DFT results

single Co adatom on monolayer h-BN, adsorption only, no surface reaction by r²SCAN+rVV10 (remark: this method missed its lab check) → binding energy against the free atom (positive if bound) 0.75 eV
one Ru atom adsorbed on the bare (0001) surface of α-Al2O3, adsorption only, no surface reaction by GGA-PBEsol (remark: the same calculation in r2SCAN+rVV10 missed its lab check) → binding energy against the free atom (positive if bound) 2.20 eV
a single Rh adatom on Si(100)-(2×1), with one F on each dimer atom, including any reaction with the surface by r²SCAN+rVV10 (remark: this method missed its lab check; an atom lies within the surface; it reacts with the surface, and a lower structure may well be missing) → binding energy against the free atom (positive if bound) 4.98 eV
a single Au adatom on bare WC(0001), ending in W, unreacted with the surface by r²SCAN+rVV10 (remark: this method missed its lab check) → binding energy against the free atom (positive if bound) 4.15 eV
platinum adatom on copper (111), adsorption only, no surface reaction by r²SCAN+rVV10 (remark: this method missed its lab check) → binding energy against the free atom (positive if bound) 4.73 eV
a single W adatom on bare α-MoO3(010), unreacted with the surface by r²SCAN+rVV10 (remark: this method missed its lab check; an atom lies within the surface; rests on an intact structure that is metastable against reacting with the surface) → binding energy against the free atom (positive if bound) 7.14 eV
isolated Rh adatom on F-terminated TiN(111) (a full F monolayer in place of the next N layer), surface reaction allowed by GGA-PBEsol (remark: the same calculation in r2SCAN+rVV10 missed its lab check; it reacts with the surface, and a lower structure may well be missing; an idealized termination) → binding energy against the free atom (positive if bound) 3.04 eV
lone Rh adatom on the bare (001) facet of tetragonal W2N (isotypic with β-Mo2N), surface reaction allowed by r²SCAN+rVV10 (remark: this method missed its lab check; it reacts with the surface, and a lower structure may well be missing; the slab's magnetism may be an artefact; the surface is metastable, as it has a lower form) → binding energy against the free atom (positive if bound) 6.15 eV
Cu_1 on monolayer MoSe2, adsorption only, no surface reaction by r²SCAN+rVV10 (remark: this method missed its lab check) → binding energy against the free atom (positive if bound) 1.62 eV
single Au adatom on Ru(0001), with a quarter layer of O in hcp hollows (2×2), adsorption only, no surface reaction by RPBE (remark: the same calculation in r2SCAN+rVV10 missed its lab check) → binding energy against the free atom (positive if bound) 2.14 eV
single Rh adatom on β-Si3N4(10-10) with 4.5 NH2 and 4.5 NH per nm², adsorption only, no surface reaction by rev-vdW-DF2 (remark: the same calculation in r2SCAN+rVV10 missed its lab check; an atom lies within the surface) → binding energy against the free atom (positive if bound) 2.34 eV
single Sn adatom on α-cristobalite SiO2(101) with 4.9 F per nm², adsorption only, no surface reaction by r²SCAN+rVV10 (remark: this method missed its lab check) → binding energy against the free atom (positive if bound) 0.30 eV
Ta/β-Mo2N(001) (single adatom, clean surface), adsorption only, no surface reaction by RPBE (remark: the same calculation in r2SCAN+rVV10 missed its lab check) → binding energy against the free atom (positive if bound) 5.40 eV
iridium adatom on titanium (0001), adsorption only, no surface reaction by GGA-PBEsol (remark: the same calculation in r2SCAN+rVV10 missed its lab check; includes a change of the slab's own moment; the program warned about an electronic state; the slab's magnetism may be an artefact) → binding energy against the free atom (positive if bound) 9.24 eV
a single Al adatom on bare GaN(10-10), unreacted with the surface by rev-vdW-DF2 (remark: the same calculation in r2SCAN+rVV10 missed its lab check) → binding energy against the free atom (positive if bound) 2.90 eV
one Ag atom on an otherwise adsorbate-free monoclinic HfO2(-111) slab, adsorption only, no surface reaction by GGA-PBEsol (remark: the same calculation in r2SCAN+rVV10 missed its lab check) → binding energy against the free atom (positive if bound) 0.77 eV